[DFT (LDA)] TiCoAl [I4mm, No. 107] (remark: doubtful: it includes the strain energy of another functional's geometry): E_form = -0.50 eV/atom
[DFT-HSE06] KTlO [C2/m]: E_form = -0.95 eV/atom